Simulation summary

Compound & Symmetry & System & Theory & Remark & Energy relative to the unstrained cell [meV/atom] & Shear stress [GPa] \\
\hline
HgIn2As2Br2 & C2 & +1.12% shear strain between [001] and [010] & MACE-MPA-0 (machine-learned potential) & doubtful: it relaxed to a cell whose proportions differ from the given one's by over 8% & 0.080 & 0.066 \\